Formula	Space group	Case	Functional	Density of states N(E) averaged over approximately E_F ± 0.2 eV [states/eV per atom]
Y5Sn3 (101)	I4/mcm, no. 140	10.8 Å film	hybrid DFT (HSE06)	0.645